Simulation summary

1. tetragonal SrCa2Pd2 (P4/mbm, no. 127), Ni replacing Pd (NiPd), site fraction 1/12: r2SCAN+rVV10 D(E) averaged from about 0.4 eV below to about 0.4 eV above EF 0.417 states/eV per atom
2. Sc5SiTe5 (P-1), neutral Sc-on-Te antisite (site 1 of 3), 33-atom cell: AM05 D(E) averaged from about 0.4 eV below to about 0.4 eV above EF 0.502 states/eV per atom